| crystal | case | theory | remark | interatomic distance between bonded N and H atoms [Å] | interatomic distance between bonded N and Si atoms [Å] | nitrogen–silicon bond distance to the adsorbate [Å] |
|---|---|---|---|---|---|---|
| (0001) surface of β-Si3N4 with NH2 and NH coverages of 6.0 and 6.0 nm⁻² | surface N atom (bonded to H and Si, and to Si of the adsorbate; 0.1 Å below the adsorbate-free surface's top heavy atom) beside the adsorbed product of the step N-H* + N-SiH(NMe2)2* → (N)2SiH(NMe2)* + HNMe2 (earlier: SiH(NMe2)3 binds at N-H and loses NMe2 as HNMe2), at a coverage of 0.67/nm² | r2SCAN+rVV10 | the product may have lower forms | 1.01 | 1.71 | 1.73 |